{"compound": "a free-standing (112) film of 8 cation layers cut from tetragonal (P42/nmc) HfO2", "system": "indexed on a 3.6 × 3.6 × 5.2 Å cell, with 3 × (O replaced by NH) on each face per 36 Å² cell", "method": "one-shot HSE06 on r²SCAN+rVV10 orbitals and geometries", "remark": "not checked against measurements; sensitive to the arrangement of H", "change in ionisation energy from the bare film (from the bulk band edge, mean of both faces) [eV]": -0.75}
{"compound": "NH3 adsorbed on Mo(110) precovered with 10.7 F per nm²", "system": "1.12 nm² cell", "method": "optB88-vdW//rev-vdW-DF2", "remark": "the same calculation in rev-vdW-DF2 missed its lab check on clean surfaces; the layer has a lower arrangement that the search missed", "adsorption energy (negative if bound) [eV]": -1.30, "change in adsorption energy from the clean surface (positive if weaker) [eV]": -0.18}
{"compound": "a (110) superlattice of perovskite SrTiO3 and CaZrO3", "system": "1 and 1 cation planes in turn, stress-free, space group Ccc2, pseudocubic axes a ≤ b", "method": "PBEsol on r²SCAN+rVV10 geometries", "remark": "this method missed its lab check", "optical permittivity along a": 5.11, "optical permittivity along b": 5.11, "optical permittivity along c": 4.82}
{"compound": "pristine W(110)", "system": "reaction [O]* + HfCp(NMe2)3 → NMe2* + [O]Hf(C5H5)(NMe2)2 (HfCp(NMe2)3 = (cyclopentadienyl)tris(dimethylamido)hafnium) at a full inhibitor layer of butanoic acid (bound by nPrCOOH → C4H7O* + O* + ½ H2; 4.0 per nm²), at a gas pressure of 10 Pa, in a 1.48 nm² simulation cell", "method": "transition-state theory on rev-vdW-DF2//r²SCAN+rVV10", "remark": "not checked against measurements; from a constrained structure, not a true saddle; with estimated vibrations", "log10 of the rate constant of the reaction from the adsorbed state in s⁻¹ (250 °C)": -31.4}
{"compound": "W(CO)6 on bare C54-phase TiSi2(001)", "system": "non-dissociative adsorption, θ = 0.64 nm⁻²", "method": "r²SCAN+rVV10", "remark": "not checked against measurements; the thin slab distorts; the surface is metastable, as it has a lower form; at best metastable, as a reacted form is lower in r2SCAN+rVV10", "adsorption energy (negative if bound) [eV]": -3.05}
{"compound": "pristine TiN(100)", "system": "reaction [C6H4N3]* + Ru(tmm)(CO)3 → [C6H4N3]Ru(tmm)(CO)2* + CO (Ru(tmm)(CO)3 = tricarbonyl(trimethylenemethane)ruthenium) at a full inhibitor layer of benzotriazole (bound by benzotriazole → C6H4N3* + ½ H2; 5.0 per nm²), at a gas pressure of 10 Pa, in a 1.78 nm² simulation cell", "method": "transition-state theory on rev-vdW-DF2//r²SCAN+rVV10", "remark": "not checked against measurements; from a constrained structure, not a true saddle; other bonds change too; with estimated vibrations", "log10 of the rate constant of the reaction from the adsorbed state in s⁻¹ (250 °C)": -48.2}
{"compound": "amorphous SiO2 surface bearing 4.1 OH groups per nm²", "system": "(1,3-cyclohexadiene)(p-cymene)ruthenium adsorbed on a full inhibitor layer of bis(dimethylamino)dimethylsilane (bound by SiMe2(NMe2)2 + H* → SiC4H12N* + C2H7N; 2.1 per nm²), 1.45 nm² of surface per supercell", "method": "optB88-vdW//r²SCAN+rVV10", "remark": "not checked against measurements; one patch of a glass that a learned potential made; the slab has a lower form", "molecular adsorption energy (negative if bound) [eV]": -1.17}
{"compound": "the reaction Ru(EtCp)(dmpd)* → Ru(CH3C(CH)CHC(CH2)CH3)(EtCp)* + H* on Ru(0001) precovered with 7.5 O per nm²", "system": "1.59 nm² cell, dmpd: 2,4-dimethylpentadienyl", "method": "optB88-vdW//rev-vdW-DF2", "remark": "the same calculation in rev-vdW-DF2 missed its lab check on clean surfaces' barriers; any barrier to entering the layer is left out", "energy of the transition state relative to the gas-phase reactant [eV]": -0.81}
{"compound": "Cu", "space_group": "Fm-3m", "system": "constant hydrostatic P = 4 GPa, tension ∥ [100], other σ_ij relaxed, σ and ε referenced to the state under P alone", "method": "r²SCAN", "volume change (at 1% tensile strain) [%]": 0.2, "volume change (at 2.5% tensile strain) [%]": 0.5, "volume change (at 5% tensile strain) [%]": 1.1, "volume change (at 7.5% tensile strain) [%]": 1.9}
{"compound": "gas-phase dissociative ionization e⁻ + VMe4 → VMe3⁺ (rearranged) + CH3 + 2 e⁻", "method": "CCSD(T)//ωB97X-D3(BJ)", "remark": "not checked against measurements; a large triples correction", "thermochemical threshold energy at 0 K [eV]": 9.05}
{"compound": "polar orthorhombic (Pca21) ZrO2 with Sc on 6.25% of the cation sites and compensating vacancies on 1.56% of the O sites", "system": "(001) film with ε_xx = ε_yy = -1% in the film plane, one Zr30Sc2O63 SQS supercell, homogeneous reversal via space group Pbcm, O atoms traversing the cation planes", "method": "GGA-PBEsol", "remark": "not checked against measurements", "switching barrier [meV per formula unit]": 133.8, "energy of the reversed state relative to the start, with the dopants left in place [meV per formula unit]": 1.4, "spontaneous polarization (half the charge switched along c) [μC/cm²]": 65.6}
{"compound": "CH3O* on Co(0001)", "system": "slab area 0.85 × 10⁻¹⁴ cm² per cell", "method": "rev-vdW-DF2", "remark": "not checked against measurements", "mean formation energy per adsorbate (8.2 per nm², against CH4(g), H2O(g) and H2(g)) [eV]": 0.62, "mean formation energy per adsorbate (9.4 per nm², against CH4(g), H2O(g) and H2(g)) [eV]": 0.76, "mean formation energy per adsorbate (10.6 per nm², against CH4(g), H2O(g) and H2(g)) [eV]": 0.97}
{"compound": "amorphous TiO2 with 4.1 OH per nm²", "system": "MoO2Cl2 adsorbed on a full inhibitor layer of 3-hexyne (bound by hexyne + H* → C6H11*; 2.7 per nm²), less one molecule per cell,, 1.46 nm² cell, gas at 10 Pa", "method": "transition-state theory on rev-vdW-DF2//r²SCAN+rVV10", "remark": "not checked against measurements; one patch of a glass that a learned potential made; with estimated vibrations", "log10 of the equilibrium fractional coverage by the intact molecule, ignoring reactions (400 °C)": -8.0}
{"compound": "an isolated pair of neutral Si and Se atoms", "system": "lowest electronic state found, classical scattering by the repulsive part of the potential, by centre-of-mass energy", "method": "scalar-relativistic Hartree-Fock", "remark": "not checked against measurements", "momentum-transfer cross section (at 100 eV) [Å²]": 3.50, "momentum-transfer cross section (at 300 eV) [Å²]": 1.98, "momentum-transfer cross section (at 1000 eV) [Å²]": 0.995, "momentum-transfer cross section (at 3000 eV) [Å²]": 0.459}
{"compound": "bixbyite In2O3", "space_group": "Ia-3", "system": "V_In-mediated Mg_In diffusion, path: the lowest for long-range travel, charge -4", "method": "r²SCAN", "remark": "the pair may not be bound; a rival form or path lies close; not checked against measurements", "migration volume (positive if pressure raises the barrier) [Å³]": 2.8, "slope of the migration barrier with tensile biaxial strain in the (001) plane (minimum over orientations) [meV/%]": -111, "slope of the migration barrier with tensile biaxial strain in the (001) plane (maximum over orientations) [meV/%]": 116, "slope of the migration barrier with tensile strain under uniaxial stress along [110] (minimum over orientations) [meV/%]": -90, "slope of the migration barrier with tensile strain under uniaxial stress along [110] (maximum over orientations) [meV/%]": 80}
{"compound": "PtTe", "space_group": "R-3m", "system": "r2SCAN structure", "method": "LAK", "remark": "without dispersion, so weakly bound layers or chains may lie too far apart", "product ρλ of resistivity and mean free path (constant mean free path, along a) [×10⁻¹⁶ Ω m²]": 10.4, "product ρλ of resistivity and mean free path (constant mean free path, along c) [×10⁻¹⁶ Ω m²]": 20.5, "product ρλ of resistivity and mean free path (constant mean free path, from the conductivity's mean over directions) [×10⁻¹⁶ Ω m²]": 12.5}